Within PBE, ZnCdTe$_{2}$ in R3m, No. 160 (ε$_{biax}$ = -3.6% in the (0001) plane, all other strains zero) is found to have a lowest zone-center optical phonon frequency (negative if imaginary) of 28.31 cm^-1.
Hf3ZrN2 in Amm2 was studied in SevenNet-l3i5 (machine-learned potential), where its lowest zone-center optical phonon frequency (negative if imaginary) equals 36.39 cm^-1.